Calculated properties

Crystal  System  Method  Remark  Reaction energy for separately adsorbed reactants and products [eV]
HCOOH(ads) → HCO(ads) + OH(ads) on EtCp-precovered Ru(10-15) (1.8 (EtCp) per nm²)  1.69 nm² cell  rev-vdW-DF2  not checked against measurements; an adsorbed state may be short-lived  -0.75
reaction Co(Me-amd)2* → Co(Me-amd)* + Me-amd* on Co/Si-terminated CoSi2(110)  Me-amd: N,N'-dimethylacetamidinate  RPBE//rev-vdW-DF2  this method puts whole depositions too far uphill  -3.14
the reaction Al(N(CH3)2)2(acac)* → Al(N(CH3)2)2* + acac* on Al/Ru-terminated RuAl(110)  acac: acetylacetonate  RPBE//rev-vdW-DF2  this method puts whole depositions too far uphill  0.45
the reaction CH3C(CH3)NCHCH* → CH3CCH3* + CHCHN* on Al-terminated NiAl(100)  -  r2SCAN+rVV10//rev-vdW-DF2  not checked against measurements  -0.83